Simulation summary

Crystal; System; Method; Remark; Conduction band minimum below the vacuum level [eV]
Bi2Ga2SeS3Te2; isolated sheet; PBEsol; doubtful; 4.88
WMoS2Te2; sheet, +2.4% biaxial strain in its plane; PBEsol; -; 4.06
SnAsSe3; isolated sheet; PBE; -; 4.42
MgAl2H8; isolated sheet, +0.5% equibiaxial in-plane strain; PBEsol; -; 3.29
NiI2; isolated sheet; HSE06; -; 3.97
HfS2; sheet, +3% uniaxial strain in its plane, at right angles to a shortest lattice vector, other dimensions held; PBE; -; 5.07
MoTe2; isolated sheet; PBEsol; -; 3.73
InBiPF; isolated sheet; HSE06; doubtful; 4.27
ordered Cd0.5Zn0.5F2; isolated sheet, +2.4% uniaxial strain along the shortest lattice vector; PBEsol; -; 4.80
Bi2S3; isolated sheet, +1.5% uniaxial strain along the shortest lattice vector; PBE+D3; -; 5.45
ordered PbS0.5Se0.5; isolated sheet; vdW-DF-cx; doubtful; 3.03
AlFeP2S6; isolated sheet, +1.2% uniaxial strain along the shortest lattice vector; PBEsol; -; 4.38
ordered W0.5Mo0.5S2; isolated sheet; PW91; -; 5.53
PbO; isolated sheet, +1.5% in-plane uniaxial strain perpendicular to the shortest lattice vector; PBE; -; 2.01
SnGeSb4Se8; isolated sheet; PBE+D3(BJ); doubtful; 5.37
BiSb3Se4Te2; isolated sheet; PBE; -; 4.79
CrMoO6; isolated sheet, -0.5% equibiaxial in-plane strain; r2SCAN; doubtful; 7.77
ScSb3Se2Te4; isolated sheet; HSE06; doubtful; 3.92
CdGeCl6; isolated sheet; WC; -; 5.00
WSSe; isolated sheet; AM05; doubtful; 3.28
ordered GeS0.5Se0.5; isolated sheet, +2.4% equibiaxial in-plane strain; HSE06@PBE; -; 3.29
GeSb2S2Te2; isolated sheet, -1.6% equibiaxial in-plane strain; HSE06@PBE; doubtful; 5.19
BiSbTe3; isolated sheet, +0.8% equibiaxial in-plane strain; HSEsol; doubtful; 4.52
Bi2BrICl4; isolated sheet, +1% equibiaxial in-plane strain; RPBE; doubtful; 4.34
InS; isolated sheet; MS2; -; 4.25
InBiSb4Se6Te3; sheet, +1.2% biaxial strain in its plane; PBE; doubtful; 4.51
W2S3Se; sheet, +3% uniaxial strain along a shortest lattice vector, other dimensions held; PBE; doubtful; 3.63
ZrSn3S8; isolated sheet; PBE; -; 5.89
GeSSe; isolated sheet; PBE; -; 5.88
In2Ga2SSe3; isolated sheet, -0.75% equibiaxial in-plane strain; PBE; doubtful; 4.06
ordered InTe0.25S0.75; isolated sheet; HSEsol; doubtful; 3.66
Sb2Te3; isolated sheet, +0.5% equibiaxial in-plane strain; PBE+D3(BJ); -; 4.21